| Formula | Space group | Functional | Remark | Calculated energy band gap [eV] |
|---|---|---|---|---|
| TiV<sub>5</sub> | Cmmm, orthorhombic | r2SCAN | - | 0.0 |
| CaAl<sub>2</sub>Se<sub>4</sub> | Cccm, orthorhombic | HSE06 | - | 3.9 |
| MnPdTiSe<sub>4</sub> | Cm, monoclinic | HSE06 | - | 0.0 |
| BaSnF6 | R-3 | GW (G₀W₀@r2SCAN) | - | 10.1 |
| ScFeBC | P4/nmm, tetragonal | HSE06 | - | 0.0 |
| C28H26CuN4O10 | P-1 | r2SCAN+rVV10 | - | 1.7 |
| RbLi2CeBr6 | R-3 | r2SCAN+U | - | 2.1 |
| Ni<sub>2</sub>TeO<sub>6</sub> | P4<sub>2</sub>/mnm, tetragonal | HSE06 | - | 0.7 |
| SrBi<sub>2</sub>O<sub>3</sub>(TeO<sub>3</sub>) | R3, rhombohedral | r2SCAN | - | 3.0 |
| YAuSnSeS<sub>2</sub> | Cmcm, orthorhombic | HSE06 | - | 0.9 |
| RbVO(SO<sub>4</sub>)<sub>2</sub> | P2<sub>1</sub>2<sub>1</sub>2<sub>1</sub>, orthorhombic | HSE06 | - | 3.2 |
| KCd2Zn2P3 | R-3m | r2SCAN | - | 0.0 |
| NaCd<sub>2</sub>Zn<sub>2</sub>As<sub>3</sub> | R-3m, rhombohedral | HSE06 | - | 0.4 |
| InPuSnBr<sub>6</sub> | P-31c, trigonal | HSE06 | - | 2.2 |
| SrAl<sub>2</sub> | Imma, orthorhombic | r2SCAN | - | 0.0 |
| Y<sub>2</sub>Fe<sub>3</sub>Ni | R-3m, rhombohedral | HSE06 | - | 0.0 |
| Li3CuNp2Se6 | C2/m | HSE06 | - | 1.5 |
| Cs<sub>2</sub>AgNpO<sub>6</sub> | I4/mmm, tetragonal | HSE06 | Its Ag is formally divalent, but has no moment here. Opposed spins weren't tried, and may lie lower and have a far wider gap, so this state and its values may be false | 1.8 |
| Sc3RhAg2 | Cmmm | r2SCAN | - | 0.0 |
| YNb<sub>6</sub>Sn<sub>6</sub> | Immm, orthorhombic | r2SCAN | - | 0.0 |
| RbBCl<sub>4</sub> | P-42<sub>1</sub>c, tetragonal | HSE06 | - | 7.1 |
| C7H5BrO2 | C2/c | HSE06 | - | 4.1 |
| K<sub>2</sub>MnTiS<sub>4</sub> | Fddd, orthorhombic | r2SCAN+rVV10 | - | 1.1 |
| Al<sub>4</sub>GeS<sub>7</sub> | Pmn2<sub>1</sub>, orthorhombic | r2SCAN | - | 3.0 |